Calculated properties

Co₂PtRh₁₂ in I4/m / HSE12s (remark: doubtful: it includes the strain energy of another functional's geometry) / energy of mixing from PtRh4 and CoRh4 in the I4/m structure: -50.25 meV/atom